WSe2 on BiBrTe | r2SCAN+rVV10 | interlayer adhesion energy 14.0 meV/Å² | van der Waals gap 3.66 Å | interface dipole potential step -0.0142 eV